Computed values

| Crystal | System | Method | Remark | Result |
|---|---|---|---|---|
| hydroxyl-covered ($\bar{1}$11) face of monoclinic-phase HfO$_2$ with 2.3 singly coordinated and 2.3 bridging OH species per nm² | HfCl4 adsorbed on a full inhibitor layer of (dimethylamino)trimethylsilane (bound by SiMe3(NMe2) + H* → SiC3H9* + C2H7N; 3.1 per nm²), less one molecule per cell,, 1.31 nm² cell | transition-state theory on ωB97M-V//r²SCAN+rVV10 | not checked against measurements; the reference layer relaxed to a lower form; with estimated vibrations | Arrhenius activation energy of molecular desorption (250 °C) 2.68 eV; log10 of the rate constant of molecular desorption in s⁻¹ (150 °C) -13.0; log10 of the rate constant of molecular desorption in s⁻¹ (250 °C) -6.9; log10 of the rate constant of molecular desorption in s⁻¹ (350 °C) -2.7 |
| non-crystalline Si$_3$N$_4$ with 4.3 surface NH$_2$ and 4.3 surface NH per square nanometer | tricarbonyl(trimethylenemethane)ruthenium adsorbed on a full inhibitor layer of 1,2-ethanedithiol (bound by ethanedithiol + NH2* → C2H5S2* + NH3; 3.4 per nm²), less one molecule per cell,, 1.16 nm² cell | transition-state theory on ωB97M-V//r²SCAN+rVV10 | not checked against measurements; one patch of a glass that a learned potential made; the reference layer relaxed to a lower form; the slab has a lower form; with estimated vibrations | Arrhenius activation energy of molecular desorption (250 °C) 0.79 eV; log10 of the rate constant of molecular desorption in s⁻¹ (150 °C) 8.1; log10 of the rate constant of molecular desorption in s⁻¹ (250 °C) 10.0; log10 of the rate constant of molecular desorption in s⁻¹ (350 °C) 11.2 |
| bare TiN(100) slab | H2 adsorbed on a full inhibitor layer of HCOOH (bound by HCOOH → CHO2* + ½ H2; 5.6 per nm²), 1.78 nm² cell | transition-state theory on optB88-vdW//r²SCAN+rVV10 | r2SCAN+rVV10 missed its lab check on layers' densities and losses | Arrhenius activation energy of molecular desorption (250 °C) 0.02 eV; log10 of the rate constant of molecular desorption in s⁻¹ (150 °C) 12.5; log10 of the rate constant of molecular desorption in s⁻¹ (250 °C) 12.6; log10 of the rate constant of molecular desorption in s⁻¹ (350 °C) 12.6; log10 of the rate constant of molecular desorption in s⁻¹ (450 °C) 12.6 |
| Si(100)-(2×1), with one H on each dimer atom | MoOCl4 adsorbed, 1.18 nm² cell | transition-state theory on r²SCAN+rVV10 | not checked against measurements; an electron probably moves on adsorption | Arrhenius activation energy of molecular desorption (250 °C) 0.64 eV; log10 of the prefactor of molecular desorption in s⁻¹ (250 °C) 16.6; log10 of the rate constant of molecular desorption in s⁻¹ (150 °C) 8.9; log10 of the rate constant of molecular desorption in s⁻¹ (250 °C) 10.4; log10 of the rate constant of molecular desorption in s⁻¹ (350 °C) 11.4; log10 of the rate constant of molecular desorption in s⁻¹ (450 °C) 12.1 |
| Ru (0001), bare | bis(cyclopentadienyl)nickel adsorbed on a full inhibitor layer of (dimethylamino)trimethylsilane (bound by SiMe3(NMe2) → SiC5H14N* + ½ H2; 1.9 per nm²), less one molecule per cell,, 1.57 nm² cell | transition-state theory on r²SCAN+rVV10 | not checked against measurements; with estimated vibrations | Arrhenius activation energy of molecular desorption (250 °C) 3.77 eV; log10 of the prefactor of molecular desorption in s⁻¹ (250 °C) 19.5; log10 of the rate constant of molecular desorption in s⁻¹ (150 °C) -25.4; log10 of the rate constant of molecular desorption in s⁻¹ (250 °C) -16.7; log10 of the rate constant of molecular desorption in s⁻¹ (350 °C) -10.9 |
| Ta (110), bare | HfCl4 adsorbed on a full inhibitor layer of aniline (bound by aniline → C6H6N* + ½ H2; 2.4 per nm²), 1.23 nm² cell | transition-state theory on optB88-vdW//r²SCAN+rVV10 | not checked against measurements; with estimated vibrations | Arrhenius activation energy of molecular desorption (250 °C) 0.85 eV; log10 of the rate constant of molecular desorption in s⁻¹ (150 °C) 7.8; log10 of the rate constant of molecular desorption in s⁻¹ (250 °C) 9.7; log10 of the rate constant of molecular desorption in s⁻¹ (350 °C) 11.1 |
| amorphous SiO2 with 4.1 OH per nm² | (1,3-cyclohexadiene)(methylcyclopentadienyl)iridium adsorbed, 1.45 nm² cell | transition-state theory on optB88-vdW//r²SCAN+rVV10 | not checked against measurements; one patch of a glass that a learned potential made; the slab has a lower form | Arrhenius activation energy of molecular desorption (250 °C) 1.17 eV; log10 of the rate constant of molecular desorption in s⁻¹ (150 °C) 4.0; log10 of the rate constant of molecular desorption in s⁻¹ (250 °C) 6.7; log10 of the rate constant of molecular desorption in s⁻¹ (350 °C) 8.5; log10 of the rate constant of molecular desorption in s⁻¹ (450 °C) 9.8 |
| W (110), bare | bis(acetylacetonato)dioxomolybdenum adsorbed on a full inhibitor layer of aniline (bound by aniline → C6H6N* + ½ H2; 2.7 per nm²), 1.48 nm² cell | transition-state theory on optB88-vdW//r²SCAN+rVV10 | not checked against measurements; with estimated vibrations | Arrhenius activation energy of molecular desorption (250 °C) 2.81 eV; log10 of the rate constant of molecular desorption in s⁻¹ (150 °C) -10.6; log10 of the rate constant of molecular desorption in s⁻¹ (250 °C) -4.2; log10 of the rate constant of molecular desorption in s⁻¹ (350 °C) 0.1 |